First-principles data

With PET-OMat-S (machine-learned potential), we obtain for TaNi4Ga in F-43m an isotropic shear modulus μ (Hill approximation) of 71.06 GPa, a Young's modulus (Voigt–Reuss–Hill average) of 190.2 GPa, an elastic constant C11 of 257.8 GPa, an elastic constant C12 of 166.0 GPa, an elastic constant C44 of 95.25 GPa and a Poisson's ratio (Hill) of 0.339. Calculations on Y4BNS2 in P2/m with HSE yield a DOS within ~0.2 eV of E_F of 0.145 states/eV per atom. With r2SCAN+D3(BJ)-ATM, we obtain for SrInGaSnO6 in R3, No. 146 an average electron effective mass of 0.25 m_e. With r2SCAN+D4, we obtain for BaHOBr in P3m1, No. 156 an average volume per atom of 21.7 Å³/atom. With GGA-PBEsol, we obtain for Sr4AsSbBr2 in P2/m, No. 10 (remark: doubtful) a mean clamped-ion dielectric constant of 6.508 and an orientationally averaged refractive index in the long-wavelength limit of 2.551. Calculations on In2Sb2S3Se3 in R3m (+2% biaxial strain in the (0001) plane) with rVV10 yield an average volume per atom of 26.2 Å³/atom. Calculations on Y2BiO2 in I4/mmm (+1.5% uniaxial strain along [100]) with HSE (remark: without LO-TO splitting) yield a top zone-centre optical mode of 537 1/cm. Calculations on Sr2NiAuP2 in P-6m2, No. 187 with PBEsol+DMFT yield a max. long-lived d moment (PM state) of 0.179 μB, a maximum instantaneous local moment of a d shell of 0.961 μB and a mass enhancement factor of 1.492.